Compound  Symmetry  Functional  Reflectance (450 nm) [%]  Reflectance (550 nm) [%]  Reflectance (633 nm) [%]  Reflectance (650 nm) [%]
TiFe2Rh  F-43m  r²SCAN  56  57  59  59
Th2Hg  I4/mcm  r²SCAN  71  73  74  73
Bi₂InSe₄  No. 166  r2SCAN+rVV10  50  42  42  43
Ca3NTe  Pm-3m  r²SCAN  20  9  8  12
SrLaRh₂Al₄  No. 38  r²SCAN  48  45  51  53
YCu₂Al  No. 194  r²SCAN  39  55  55  54
Sc4Co  I41/amd  r²SCAN  50  51  50  49
Zr₄Ir₇Ga₆  No. 229  r²SCAN  60  54  55  55
Mg₂PdCu  No. 123  r²SCAN  65  62  77  78
YPd₆Ge₄  No. 187  r²SCAN  49  53  49  49
Sc₄AuZnGa₂  No. 166  r²SCAN  47  48  52  53
Tb₂ReC₂  No. 62  r²SCAN  43  41  42  43
Ca₂NiRhGe₄  No. 38  r²SCAN  41  41  44  45
BaAgAl₂  No. 63  r²SCAN  48  46  50  50
Nb₅Sb  No. 65  r²SCAN  51  54  62  62
Ba2Sr3Ga5Sn  P-6m2  r²SCAN  47  55  49  50